We ran PET-OMAD-S (machine-learned potential) on In3Zn (space group Pm-3m) and found that its lowest optical phonon at the zone centre (negative if imaginary) is 44.21 cm⁻¹.

When Mg₃SnO₄ (space group P4̄m2) is calculated with AM05, the lowest optical phonon at the zone centre (negative if imaginary) is -104.8 cm⁻¹.